Simulation summary

| Formula | Symmetry | System | Method | Computed widest gap near the Fermi level [eV] | Computed gap between filled and empty levels [eV] |
|---|---|---|---|---|---|
| magnesium tetraboride | Pnma | - | N12-SX | 0.648 | 0.648 |
| CsHgAlF6 | P312 | neutral native Cs interstitial, periodic cell with 27 atoms | r2SCAN | 2.354 | 0.806 |